Calculations on ordered Hf0.5Ti0.5Si2 in Amm2, no. 38 (-2.4% biaxial strain in the (010) plane) with DFT-PBE yield a maximum distance from Hf to its first-shell neighbors of 2.987 Å and a lattice strain Δd/d0 of the (010) planes of 1.782 %.
Calculations on nickel monosilicide (NiSi) in F-43m, no. 216 with DFT-PBE yield a ρ of 4.223 g/cm³, an average nearest-neighbor distance of 2.229 Å, a unit cell dimension a of 5.149 Å and a shortest interatomic distance involving Ni of 2.229 Å. In experiments on NiSi (orthorhombic, Pnma), the density is 5.92 g/cm³ (theoretical density).
Calculations on Al3Co in Pm-3m, no. 221 with SevenNet-l3i5 (machine-learned potential) (remark: without LO-TO splitting) yield a top zone-centre optical mode of 417 cm-1.
Calculations on ReMn5Pt2 in P4/mmm (+1.5% biaxial strain in the (001) plane) with SevenNet-l3i5 (machine-learned potential) (remark: doubtful: it relaxed to a cell whose proportions differ from the given one's by over 8%) yield a strain energy per atom of 0.373 meV/atom and a direction-averaged in-plane stress σip (positive for tension) of 0.192 GPa.